Simulation summary

Compound & Space group & Case & Method & Result \\
\hline
3R-CuAlO2 & - & (01-12) surface plane & RPBE & adsorption energy of H by RPBE 1.10 eV \\
monoclinic W23Rh48Si & Pm, monoclinic & - & r²SCAN & formation energy -0.27 eV per atom \\